{"compound": "Rh2Sc3(0001) surface", "space_group": "P-3m1", "system": "d_slab = 11.0 Å", "method": "r²SCAN", "average nearest-neighbor distance ⟨dNN⟩ [Å]": 2.728, "geometric slab thickness excluding atomic radii [Å]": 9.241, "shortest interatomic distance d_min [Å]": 2.708}
{"compound": "SnZrS2Se2", "space_group": "P-3m1", "method": "mTASK", "calculated maximum bandgap in the neighbourhood of the Fermi energy [eV]": 0.992, "calculated E_gap (HOMO-LUMO) [eV]": 0.992}
{"compound": "Au2CoSc3", "space_group": "P4/mmm", "method": "GGA-PBEsol", "K0 [GPa]": 118}
{"compound": "SnIr4Sr2Sb3", "space_group": "P-4m2", "system": "neutral Va_Sb center (4-fold site), cell size N_atoms = 30", "method": "HSE", "density of states within about 0.4 eV of the Fermi energy [states/eV per atom]": 0.461}
{"compound": "TaC (tantalum carbide)", "space_group": "P6_3/mmc", "system": "neutral O_i center, cell size N_atoms = 36", "method": "GGA-PBEsol", "density of states within about 0.4 eV of the Fermi energy [states/eV per atom]": 0.396}
{"compound": "Sn3AuBa2", "space_group": "Fmmm", "system": "Al_Sn center (site 1 of 2), 1-in-12 replacement", "method": "WC", "remark": "doubtful: it includes the strain energy of another functional's geometry", "substitution energy E_sub [eV]": 0.21}
{"compound": "wurtz-stannite CdAg2GeS4", "system": "Br_S center (site 2 of 3), 1-in-16 replacement", "method": "LDA", "remark": "doubtful: it includes the strain energy of another functional's geometry", "substitution energy E_sub [eV]": 0.61}
{"compound": "NiLaAs2(100) surface", "space_group": "P4/nmm", "system": "d_slab = 4.0 Å", "method": "r²SCAN", "density of states within about 0.2 eV of the Fermi energy [states/eV per atom]": 0.471}
{"compound": "Y2Zn2In", "space_group": "P4/mbm", "system": "Sc substituting for Y, 1 in 12", "method": "r²SCAN", "lattice constant a [Å]": 7.183, "c [Å]": 4.344, "mean dopant–neighbour distance over the 15 closest atoms [Å]": 3.332, "volumetric strain based on volume per atom [%]": -1.169}
{"compound": "AlInPSb(11-20) surface", "space_group": "R3m", "system": "d_slab = 6.3 Å", "method": "r2SCAN+rVV10", "surface formation energy [J/m²]": 0.58}
{"compound": "hexagonal SnMn3", "system": "Au_Sn center, 1-in-6 replacement", "method": "SevenNet-0 (machine-learned potential)", "substitution energy E_sub [eV]": 0.72}
{"compound": "Pd2PtHf(100) surface", "space_group": "I4/mmm", "system": "d_slab = 4.0 Å", "method": "r²SCAN", "average nearest-neighbor distance ⟨dNN⟩ [Å]": 2.645, "geometric slab thickness excluding atomic radii [Å]": 2.043, "shortest interatomic distance d_min [Å]": 2.592}